Computed values

| crystal | symmetry | theory | ΔE relative to I41/amd [meV atom⁻¹] |
|---|---|---|---|
| scheelite-type YVO4 | I41/a | SG4 | 29.60 |